a-SiO2 with an OH site density of 4.1 sites/nm², reaction O-H* + SiH2I2 → O-SiHI2* + H2 at a full inhibitor layer of (dimethylamino)trimethylsilane (bound by SiMe3(NMe2) + H* → SiC3H9* + C2H7N; 2.8 per nm²), 1.45 nm² cell / r²SCAN+rVV10 (remark: one patch of a glass that a learned potential made; the slab has a lower form) / transition-state Bader charge of the reacting O atom -1.56 e / transition-state Bader charge of the reacting Si atom 2.62 e
hydroxylated monoclinic HfO2(-111), with 2.3 terminal OH and 2.3 bridging OH per nm², reaction O-H* + Ru(dmbd)(CO)3 → O-Ru(CO)3(dmbd·H)* (Ru(dmbd)(CO)3 = tricarbonyl(2,3-dimethylbutadiene)ruthenium), 1.31 nm² cell / r²SCAN+rVV10 / transition-state Bader charge of the reacting O atom -1.29 e / transition-state Bader charge of the reacting H atom 0.09 e / transition-state Bader charge of the reacting Ru atom 0.98 e / transition-state Bader charge of the reacting C atom -0.11 e